copper gallium sulfide in P-4m2, on the lattice of CuGaSe2
functional: QSGW
theoretical VBM–CBM gap: 1.7 eV
experiment: unstrained CuGaS2 (chalcopyrite, I-42d): band gap 2.43 eV (300 K)